According to DFT-r2SCAN, UHf$_{3}$C$_{4}$ (space group Pmmm, no. 47) has a net spin moment of 0.0 Bohr magnetons per atom.
At the DFT-r2SCAN level, Y2CrO6 (space group P21/m) shows a calculated density of 4.51 g/cm3 and an atomization energy per atom of 6.23 eV/atom.
According to DFT-r2SCAN, the (111) surface of Ir5Al8 (space group Pm-3m) (slab: large) has a r²SCAN adsorption energy of F of -1.61 eV.
According to DFT-r2SCAN, Mn4GeAs3 (space group Pm-3m) has a maximum magnetic moment on an individual atom of 3.96 μB, a saturation magnetic polarisation J$_{s}$ of 1.25 T, an abs((N_↑ − N_↓)/(N_↑ + N_↓)) at E$_{F}$ of 60 % and a ferromagnetic stabilization energy relative to the lowest competing magnetic order of 37 meV per magnetic atom.
At the DFT-HSE06 level, AgPb2Nb3O10 (space group I41/amd) shows a bandgap calculated with spin–orbit coupling (SOC) of 2.77 eV.
At the r2SCAN+rVV10, against HSE06's band edges level, a hydrogen interstitial in Zn$_{4}$TeSe$_{3}$ (space group P3m1, no. 156) shows a donor energy level below the bottom of the conduction band of 0.85 eV, an acceptor energy level E$_{A}$ measured from the top of the valence band of 0.69 eV, a distance of the deepest charge transition level from the closer band edge of 0.69 eV and a formation energy of H_i⁺ at the VBM of 1.61 eV.
At the r2SCAN+U level, FeThO$_{3}$ (space group Pnma, no. 62) shows a calculated density of 8.81 g/cm3 and an energy relative to competing phases of 103 meV per atom.
According to DFT-r2SCAN, ZrGe$_{2}$ (zirconium digermanide) (space group Fddd, no. 70) (elements: metals) has a formation energy E$_{f}$ of the most favorable swap defect between two different elements of 3.12 eV.
At the DFT-r2SCAN level, ThW$_{2}$ (space group Fd$\bar{3}$m, no. 227) shows a net spin moment of 0.0 Bohr magnetons per atom.
According to DFT-r2SCAN, TmNbO$_{4}$ (thulium orthoniobate) (space group C2/c, no. 15) has a volume of 12 Å³ per atom.
At the DFT-HSE06 level, HgO (mercury oxide) (space group P3$_{1}$21, no. 152) shows a ΔH$_{f}$ of -0.3 eV/atom. As measured, it has a formation enthalpy of -90.5 kJ/mol (yellow, hexagonal).
At the RPBE level, a La$_{12}$CoNi$_{9}$Ir$_{2}$Al$_{12}$(10$\bar{1}$) slab (space group Pm, no. 6) (remark: on the La3CoNi2 side of (10−1), next to Co and La) shows a RPBE energy of CH$_{4}$ fragments coadsorbed on neighboring sites of 0.02 eV.
At the G0W0 with spin-orbit coupling level, PbS$_{2}$ (lead disulfide) (space group P$\bar{3}$m1, no. 164) shows a calculated VBM–CBM gap of 0.8 eV.
At the DFT-HSE06 level, Ca2PbF6 (space group P-3m1) shows a calculated minimum direct band gap of 6.31 eV.
At the r2SCAN+rVV10 level, a Rb$_{3}$Sc$_{8}$S$_{12}$(0001) slab (space group P$\bar{3}$m1, no. 164) shows a surface formation energy of 0.5 J/m2.
According to DFT-r2SCAN, RbYHf$_{2}$O$_{6}$ (space group P2$_{1}$/c, no. 14) has a calculated minimum direct band gap of 4.85 eV.
According to DFT-r2SCAN, Hf$_{4}$AsN$_{4}$Te (space group P2/m, no. 10) has a ΔH$_{f}$ of -1.6 eV/atom.
According to r2SCAN+rVV10, Y$_{4}$Ga$_{2}$O$_{9}$ (space group P2$_{1}$/c, no. 14) has a net spin moment of 0.0 Bohr magnetons per atom.
According to DFT-HSE06, Be$_{2}$GeSiP$_{4}$ (space group I$\bar{4}$, no. 82) has a calculated minimum direct band gap of 1.91 eV.
At the DFT-r2SCAN level, a Ba$_{3}$Pt$_{7}$Ag$_{8}$(30$\bar{3}$2) slab (space group P$\bar{6}$2m, no. 189) shows a surface formation energy of 1.2 J/m2.
According to DFT-HSE06, Bi$_{3}$Mn$_{2}$SbSeS$_{7}$ (space group Cm, no. 8) has a calculated minimum direct band gap of 1.92 eV.
According to DFT-r2SCAN, Li$_{18}$Cd$_{11}$Sn$_{9}$AsHS$_{39}$ (space group P1, no. 1) has a ΔH$_{f}$ of -0.9 eV/atom.
At the r2SCAN+rVV10 level, AlPoI (space group Pmn2$_{1}$, no. 31) shows a bulk modulus B$_{0}$ of 17 GPa.
According to DFT-r2SCAN, Ca5Ti2N6 (space group C2/m) has a net spin moment of 0.0 Bohr magnetons per atom.
At the PBE0 level, ZnTiO$_{3}$ (zinc metatitanate) (space group Imma, no. 74) shows a ΔH$_{f}$ of -2.6 eV/atom. As measured, ZnTiO3 (R-3) has a formation enthalpy of -2.681 eV/atom (298 K).
According to DFT-r2SCAN, Zr$_{3}$PS$_{4}$ (space group R$\bar{3}$m, no. 166) has a calculated density of 3.97 g/cm3, an energy relative to competing phases of 16 meV per atom, an atomization energy per atom of 5.75 eV/atom and a N(E$_{F}$) of 0.16 per eV per atom.
At the DFT-r2SCAN level, a Mo$_{2}$Ni$_{21}$B$_{6}$(110) slab (space group Fm$\bar{3}$m, no. 225) shows a surface formation energy of 2.7 J/m2.
According to r2SCAN+rVV10, interstitial Cu in Rb8Hg4InVSi2Te16 (space group P-42m) has a Cu binding energy (one added atom) of 0.13 eV, an effective volume of one added copper atom of 10.0 Å^3 and a change in total magnetic moment of the cell on adding one Cu atom of 1 μB.
At the DFT-PBEsol level, Ca$_{3}$Hf$_{6}$N$_{8}$ (space group P$\bar{3}$m1, no. 164) shows a calculated density of 9.70 g/cm3, an energy relative to competing phases of 29 meV per atom and a N(E$_{F}$) of 0.28 per eV per atom.
At the a search for surface states (r2SCAN) level, CaMg$_{2}$AsP (space group P2$_{1}$/c, no. 14) shows a calculated in-gap extent of unoccupied surface states below the bulk CBM of 0.00 eV, a calculated in-gap extent of occupied surface states above the bulk VBM of 0.00 eV and a calculated energy range of the band gap covered by surface states of 0.00 eV.
At the DFT-r2SCAN level, a Li$_{3}$Zn$_{2}$Be$_{2}$Al$_{3}$S$_{10}$(310) slab (space group Pna2$_{1}$, no. 33) shows a surface formation energy of 0.5 J/m2.
At the DFT-HSE06 level, Y4TeS5 (space group C2) shows a calculated VBM–CBM gap of 2.7 eV.